Calculated properties

Task: estimate the rev-vdW-DF2//r²SCAN+rVV10 result for the reaction TiCl3* → TiCl2* + Cl* (further dissociation; following TiCl4 → TiCl3* + Cl*; the grafted Ti is bonded to three Al of the surface) on clean Al(111) (surface cell area 1.10 nm²) (remark: not checked against measurements).
Answer: energy of reaction 0.52 eV

Task: estimate the rev-vdW-DF2 result for CH₃Br(ads) → CH₃(ads) + Br(ads) on tetragonal MoSi₂(110) (Mo/Si termination) (remark: not checked against measurements).
Answer: reaction energy at infinite separation of the adsorbed species -1.13 eV

Q: What does RPBE//r²SCAN+rVV10 give for the reaction F* + H* → HF(g) (recombinative desorption) at two bonded surface atoms (Ge-F and Sn-H) on otherwise H-covered Ge(110) (1.36 nm² cell) (remark: not checked against measurements)?
A: The reaction energy to the separated products is 0.71 eV, the surface reaction energy excluding product desorption is 0.69 eV and the desorption energy of the gaseous product is 0.02 eV.

Task: estimate the optB88-vdW//rev-vdW-DF2 result for SiFN(CH₃)₂* dissociation to N(CH₃)₂* and SiF* on the mixed Ni/Si termination of NiSi(010) (b < a < c setting) (remark: not checked against measurements).
Answer: reaction energy at infinite separation of the adsorbed species 0.18 eV

Q: What does r²SCAN+rVV10 give for the reaction Nb-O + NH3 → Nb-NH2 + H-O of one molecule with one Nb-O bond in Nb₂O₅ with an amorphous structure (attack on Nb bonded to 6 O, cleaving one typical 2 Å bond to O that bridges 2 Nb at 148°) (remark: this method missed its lab check on reaction energies; a learned potential made the glass; other bonds change too; the search is unsure in glasses with a metal; the attacked bond doesn't fully break)?
A: The reaction energy relative to the gas-phase molecule and the pristine glass (negative = exothermic) is 0.35 eV.

Q: What does r²SCAN+rVV10//rev-vdW-DF2 give for the dissociation of adsorbed SiClN(CH₃)₂ into adsorbed N(CH₃)₂ and SiCl on the Si-terminated Mo₅Si₃(110) surface (remark: not checked against measurements)?
A: The reaction energy at infinite separation of the adsorbed species is -0.34 eV.

Q: What does optB88-vdW//rev-vdW-DF2 give for I elimination from adsorbed SiFI₂ to adsorbed SiFI on Si-terminated ZrSi₂(021) (lattice axes c < a < b) (remark: not checked against measurements)?
A: The reaction energy at infinite separation of the adsorbed species is -0.88 eV.

Task: estimate the RPBE//rev-vdW-DF2 result for the surface reaction SiOC(CH₃)(CHC(CH₃)(O))(ads) → acac(ads) + Si(ads) on Rh(100) (acac: acetylacetonate) (remark: not checked against measurements).
Answer: reaction energy at infinite separation of the adsorbed species 0.03 eV

Q: What does optB88-vdW//rev-vdW-DF2 give for the dissociation of adsorbed SiH₄ into adsorbed SiH₃ and H on N(CH₃)₂-precovered Mo(110) (2.7 N(CH₃)₂ per nm²) (1.12 nm² surface supercell) (remark: not checked against measurements; an adsorbed state may be short-lived; it may split as it lands)?
A: The reaction energy at infinite separation of the adsorbed species is -0.41 eV.

Task: estimate the HSE06-D3(BJ)//r²SCAN+rVV10 result for the etch step F(g) → F (on the site's own Si), with the surface's Si-Si (the named bond) parted (the first reaction of F• near the Si-Si back bond of (*Si)2SiCl2; once the site has reacted with 1 Cl2) on Si(100)-(2×1) surface with every surface dimer terminated by one Cl per atom (surface unit cell of 1.18 nm²) (remark: not checked against measurements; includes the strain of a crowded layer; its electronic state is in doubt).
Answer: E(product) − E(separated reactants) -4.33 eV

Q: What does r²SCAN+rVV10 give for the reaction Ge-Se + HBr → Ge-Br + H-Se of one molecule with one Ge-Se bond in GeSe₂ with an amorphous structure (single typical site: bond length 2.65 Å, Ge under attack with 3 Se neighbors, departing Se with 3 Ge neighbors and angles to the bond of 97° and 105°) (remark: this method missed its lab check on reaction energies; a learned potential made the glass; the attacked bond doesn't fully break)?
A: The reaction energy relative to the gas-phase molecule and the pristine glass (negative = exothermic) is 0.69 eV.

Q: What does r²SCAN+rVV10 give for the ligand transfer F* + BCl3 → Cl* + BFCl2, which hands Cl to a top Mg atom (originally bonded to 5 F; already with 1 Cl in place of as many F) on MgF2(110) (1.58 nm² cell) (remark: not checked against measurements; a state may be metastable)?
A: The reaction energy from the separated reactants to the separated products, in the surface's lowest form found is -0.34 eV.